- SbScSe2Te in R3m, rhombohedral, 2D form, 3 layers: PBE+D3(BJ) energy of cleavage 0.59 J m-2
- c-BN(110) surface, 5.1 Å film: MACE-MPA-0 (machine-learned potential) γ_surf 2.63 J m-2
- SnPb2CGe2(100) surface in I-4m2, tetragonal, 8.3 Å film: DFT (PBE) (remark: doubtful) density of electronic states g(E) within roughly 0.2 eV on either side of the Fermi level 0.306 states/eV per atom
- Al6As4SbP(010) surface in Cm, monoclinic, 18.4 Å film: HSE06@PBE ionisation energy 5.55 eV
- KLiTa2O6 in Pmm2, orthorhombic, neutral O vacancy (site 3 of 4), 30-atom cell, from the pure elements: DFT (PBEsol) E_form 5.99 eV
- In2Ga3AlP6 in C2, monoclinic: DFT (PBE) average electron effective mass 0.10 m_e
- CdO(001) surface in P42/mnm, tetragonal, 5.4 Å film: PBEsol+D3 (remark: doubtful: it includes the strain energy of another functional's geometry) γ_surf 1.36 J m-2 [observed: CdO (Fm-3m): mean surface energy 0.5 J/m² (rough surface enthalpy from heat of dissolution of powder, heat of solution calorimetry)]
- Ti2CrSi6 in C222, (001) surface, 19.3 Å film: DFT (PBEsol) (remark: doubtful) density of electronic states g(E) within roughly 0.2 eV on either side of the Fermi level 0.574 states/eV per atom